Simulation summary

the reaction Rh(C2H4)2(acac)* → Rh(C2H4)2* + acac* on Rh(211) precovered with 1.7 acac per nm², 1.78 nm² cell, acac: acetylacetonate
functional: harmonic transition-state theory on RPBE//rev-vdW-DF2
remark: a lower path may have been missed; any barrier to entering the layer is left out; DFT didn't follow the whole path; may be too fast, as any rise to the separated fragments isn't counted
log10 of the reaction probability per collision from the gas (300 °C, if the layer doesn't block it): -24.9

bond-breaking step (CH3)2NNH2* → CH3N(CH2)NH2* + hydrogen adatom on molybdenum (110) with a preadsorbed C6H6 density of 1.7 nm⁻², A = 1.75 nm²
functional: harmonic transition-state theory on optB88-vdW//rev-vdW-DF2
remark: the same calculation in rev-vdW-DF2 missed its lab check on clean surfaces' barriers; any barrier to entering the layer is left out; may be too fast, as any rise to the separated fragments isn't counted
log10 of the reaction probability per collision from the gas (300 °C, if the layer doesn't block it): 0.0

surface reaction Ru(CO)4(ads) → Ru(CO)3(ads) + CO(ads) on Ru(0001) at an initial CO coverage of 7.9 nm⁻², A = 1.02 nm²
functional: harmonic transition-state theory on rev-vdW-DF2
remark: this method missed its lab check on clean surfaces' barriers; only an estimate, as no saddle converged; may be too fast, as any rise to the separated fragments isn't counted
log10 of the reaction probability per collision from the gas (300 °C, if the layer doesn't block it): 0.0

CH3CH2OH* → CH2CH2OH* + H* on Cp-precovered Ir(111) (1.9 Cp/nm²), A = 1.61 nm²
functional: harmonic transition-state theory on rev-vdW-DF2
remark: this method missed its lab check on clean surfaces' barriers; the layer has a lower arrangement that the search missed; any barrier to entering the layer is left out
log10 of the reaction probability per collision from the gas (300 °C, if the layer doesn't block it): -5.3